Simulation summary

| compound | symmetry | theory | result |
|---|---|---|---|
| Cs2HgNiCl6 | I4/mmm | DFT (r2SCAN) | crystallographic density D_x 4.54 g/cm3; E_compound − E_competing phases 47 meV per atom; cohesive energy 2.91 eV/atom |
| TlOs2O4(PO4) | P1, #1 | DFT (r2SCAN) | crystallographic density D_x 7.58 g/cm3; E_compound − E_competing phases 12 meV per atom; cohesive energy 5.15 eV/atom; electronic DOS g(E_F) 0.11 per eV per atom |
| Na2Nb4O7(SeO3)4 | P-1, #2 | r2SCAN+rVV10 | crystallographic density D_x 4.20 g/cm3; E_compound − E_competing phases -8 meV per atom; cohesive energy 5.28 eV/atom |
| Na3Ca2Ru2Si2 | I4/mmm, #139 | DFT (r2SCAN) | crystallographic density D_x 2.88 g/cm3; E_compound − E_competing phases -19 meV per atom; cohesive energy 3.71 eV/atom; electronic DOS g(E_F) 0.51 per eV per atom |